Simulation summary

Q: What does DFT-r2SCAN give for Sr5Ga2Sn in I4/mcm?
A: The electrons per atom (filled shells, Ga 4s) is 1.5, the band centre from the Fermi level (filled shells, Ga 4s) is -5.78 eV, the electrons per atom (filled shells, Ga 4p) is 3.1, the band centre from the Fermi level (filled shells, Ga 4p) is -1.17 eV, the electrons per atom (filled shells, Sn 5s) is 1.7 and the band centre from the Fermi level (filled shells, Sn 5s) is -6.74 eV.

Q: What does r²SCAN+U shifted to the HSE06 gap give for F7Fr2KMn2 in I4/mmm?
A: The refractive index at long wavelengths is 1.56, the electronic permittivity is 2.45, the refractive index at 589 nm is 1.58, the birefringence at long wavelengths is 0.001, the birefringence at 589 nm is 0.001 and the Abbe number is 70.

Q: What does r²SCAN+rVV10 shifted to the HSE06 gap give for BiCl6CuRb in C2?
A: The refractive index at 589 nm (at 33° from c) is 1.80, the refractive index at 589 nm (along b) is 1.92 and the refractive index at 589 nm (at 39° from a) is 1.92.

Task: estimate the r²SCAN shifted to the HSE06 gap result for AgCeNaS3 in P21/m.
Answer: refractive index at 589 nm (at 28° from a) 2.63, refractive index at 589 nm (along b) 2.84 and refractive index at 589 nm (at 38° from c) 3.58

Task: estimate the DFT-r2SCAN result for RbOsF8 in P4/nmm.
Answer: mean spins with what they induce (Os) 1 μB

Q: What does DFT-HSE06 give for La2MnO6Sn in R-3?
A: The calculated band gap is 3.46 eV.

Task: estimate the r²SCAN+rVV10 result for Al2As3In in Cc.
Answer: elastic constant (C46) -11.9 GPa

Task: estimate the r²SCAN+rVV10 result for Tl2AgScCl6 in I4/m.
Answer: hole mass (in the ab plane) 1.5 m_e

Task: estimate the r²SCAN+rVV10 result for C2ISr2 in P-1.
Answer: states at the Fermi level per eV per atom of its element (Sr 4d) 0.36, states at the Fermi level per eV per atom of its element (C 2p) 0.20 and states at the Fermi level per eV per atom of its element (I 5p) 0.023

Q: What does DFT-r2SCAN give for MgRh2Sn2 in P4/mbm (remark: metallic, and in good metals electrons carry most of the heat)?
A: The bulk over shear modulus is 3.03, the longitudinal sound speed is 4.71 km/s, the transverse sound speed is 2.26 km/s, the mean sound speed is 2.54 km/s, the Debye temperature is 288 K and the minimum lattice thermal conductivity is 0.75 W/(m K).

Task: estimate the DFT-r2SCAN result for KBaYSi2O7 in P21/c.
Answer: field gradient Vzz (K) -1.97 ×10²¹ V/m², field gradient's asymmetry (K) 0.78, quadrupole coupling size (K) 2.87 MHz, highest NQR line (K) 1.57 MHz, field gradient Vzz (Ba) -7.34 ×10²¹ V/m² and field gradient's asymmetry (Ba) 0.35

Q: What does r²SCAN+rVV10 give for Cs2Ga2P2S9 in Pmn21?
A: The energy above hull is 0.0 meV/atom, the cohesive energy is 3.69 eV/atom and the density is 2.93 g/cm³.

Task: estimate the DFT-r2SCAN result for NiPtSi in Pnma.
Answer: nearest neighbours (Ni–Si) 2.29 Å and nearest neighbours (Pt–Si) 2.36 Å

Task: estimate the r²SCAN+U+rVV10 result for AgI3V in R-3.
Answer: mean Bader charge (Ag) 0.31 e, mean Bader charge (V) 1.22 e and mean Bader charge (I) -0.51 e

Task: estimate the DFT-r2SCAN result for La12Ni6Sb in Im-3.
Answer: plasma frequency 1.91 eV, rms Fermi velocity 1.79 ×10⁵ m/s and resistivity times mean free path 27.2 ×10⁻¹⁶ Ω m²

Task: estimate the DFT-r2SCAN result for Li6Ir2Ga in R-3m.
Answer: energy of formation -0.25 eV per atom

Q: What does DFT-r2SCAN give for GeV in P213?
A: The reflectance (450 nm) is 49 %, the reflectance (550 nm) is 51 %, the reflectance (633 nm) is 48 % and the reflectance (650 nm) is 49 %.

Task: estimate the DFT-r2SCAN result for CrK2MnN4 in C2.
Answer: net moment 0.14 μB per atom

Q: What does r²SCAN+rVV10 give for CaAl2Se4 in Cccm?
A: The bulk modulus is 40 GPa.

Task: estimate the DFT-r2SCAN result for CaLa2O6Sn in R-3.
Answer: mean Bader basin volume (Ca) 11.0 Å³, mean Bader basin volume (La) 19.3 Å³, mean Bader basin volume (Sn) 9.6 Å³ and mean Bader basin volume (O) 14.2 Å³

Q: What does DFT-r2SCAN give for Sn3ZnZr5 in P63/mcm?
A: The absorption of a small sphere in water (400 to 700 nm) is 14 μm²/μm³ and the absorption of a small sphere in water (700 to 1350 nm) is 5.6 μm²/μm³.

Task: estimate the DFT-r2SCAN result for N12Pa6U in R-3.
Answer: mean electron mass 11.00 electron masses

Task: estimate the DFT-r2SCAN result for Pd4BBi in C2/c.
Answer: reflectance (450 nm) 50 %, reflectance (550 nm) 57 %, reflectance (633 nm) 59 % and reflectance (650 nm) 59 %

Q: What does DFT-r2SCAN give for Bi4Pd15Pt in P4/mmm?
A: The absorption of a small sphere in water (400 to 700 nm) is 13 μm²/μm³ and the absorption of a small sphere in water (700 to 1350 nm) is 3.7 μm²/μm³.

Q: What does r²SCAN+rVV10 give for As3In2Sn in Imm2?
A: The resistivity times mean free path along worst axis is 148 ×10⁻¹⁶ Ω m².

Q: What does r²SCAN+rVV10 shifted to the HSE06 gap give for C12H16AgClN4O6 in P-421c?
A: The onset of direct absorption at 1 per μm is 6.67 eV, the calculated onset above band gap is 0.03 eV, the onset of direct absorption at 10 per μm is 6.89 eV, the direct absorption at 589 nm is 0.00 per μm and the efficiency of an ideal solar cell 0.5 μm thick by direct absorption is 0.0 %.

Task: estimate the DFT-r2SCAN result for HfY5Zn6 in Immm.
Answer: elastic constant (C44) 55.5 GPa, elastic constant (C55) 24.5 GPa and elastic constant (C66) 50.4 GPa

Q: What does DFT-r2SCAN give for Li8PdO6 in R-3?
A: The distance to the next valence band is 0.10 eV.

Task: estimate the r²SCAN+rVV10 result for Ca2Sb in P4/nmm.
Answer: mean Bader charge (Ca) 1.26 e and mean Bader charge (Sb) -2.25 e

Task: estimate the r²SCAN+U result for spinel magnesium cobaltite.
Answer: bulk over shear modulus 2.49, longitudinal sound speed 7.98 km/s, transverse sound speed 4.08 km/s, mean sound speed 4.57 km/s, Debye temperature 644 K and minimum lattice thermal conductivity 2.0 W/(m K)

Q: What does DFT-r2SCAN give for CaSnP4O12 in C2/c?
A: The mean Bader basin volume (Ca) is 12.2 Å³, the mean Bader basin volume (Sn) is 19.3 Å³, the mean Bader basin volume (P) is 3.0 Å³ and the mean Bader basin volume (O) is 17.7 Å³.

Q: What does DFT-r2SCAN give for RbPb2F7 in Cmmm?
A: The reflectance (450 nm) is 3 %, the reflectance (550 nm) is 2 %, the reflectance (633 nm) is 24 % and the reflectance (650 nm) is 27 %.